First-principles data

non-crystalline GeO2, reaction Ge-O + H2O → Ge-OH + H-O of one molecule with one Ge-O bond, one typical site, d(Ge–O) = 1.76 Å, ∠Ge–O–Ge = 126°, attacked Ge coordination 4 O, leaving O coordination 2 Ge, molecule not yet present | r2SCAN+rVV10 (remark: a learned potential made the glass) | Bader charge of the attacked Ge 2.48 e | Bader charge of the leaving O -1.26 e
non-crystalline GeS2, reaction Ge-S + HF → Ge-F + H-S of one molecule with one Ge-S bond, at one 2.14 Å bond picked for a low product, with the attacked Ge bonded to 3 S, and the leaving S to 2 Ge at an angle of 100° to the bond, before the molecule comes | r2SCAN+rVV10 (remark: a learned potential made the glass) | Bader charge of the attacked Ge 1.31 e | Bader charge of the leaving S -0.66 e